Calculated properties

Task: estimate the GGA-PBEsol result for NaCuMnTeSe (P3m1) (2 + 2 superlattice).
Answer: maximum spin magnetic moment on a single atom 4.118 μB

Task: estimate the GGA-PBEsol result for Mg2Zn4S4TeSe (Cm).
Answer: hole effective mass (harmonic mean over directions) 0.296 m_e